Crystal  Symmetry  Theory  Result
C14H16N10O8S2  #2  r²SCAN+rVV10  nearest neighbours (O–S) 1.53 Å
CuHfNiRh  #47  r2SCAN  nearest neighbours (Hf–Rh) 2.65 Å; nearest neighbours (Ni–Cu) 2.65 Å
SbTl  #12  r²SCAN+rVV10  nearest neighbours (Sb–Sb) 2.90 Å; nearest neighbours (Tl–Sb) 3.34 Å
BaBr6Pu  #148  r²SCAN+rVV10  nearest neighbours (Pu–Br) 2.76 Å; nearest neighbours (Ba–Br) 3.23 Å